1. Fm-3m TiN(100) on Fm-3m CaSe(100), fit 2: r²SCAN+rVV10 shortest distance across 2.64 Å, interface dipole 0.0688 eV
2. YxBi1−xInO3 (x = 0.5)/BaxPb1−xTiO3 (x = 0.5) heterojunction, pseudomorphic on KTaO3(001): a dielectric-dependent hybrid + SOC (remark: this method failed a lab check: barrier for electrons) electron barrier from the first layer into the second -1.50 eV